{"formula": "mimetite (Pb5(AsO4)3Cl)", "xc": "r2SCAN", "hole effective mass m_h* in the (001) plane [m₀]": 2.0, "hole effective mass along the c axis [m₀]": 1.3}
{"formula": "LaTiO2N", "sg": "P21", "xc": "r2SCAN", "m*_h,b [m₀]": 0.49, "valence-band hole effective mass at an angle of 4° to the reciprocal axis a* [m₀]": 4.5, "hole effective mass m_h* at 4° from [001] [m₀]": 17}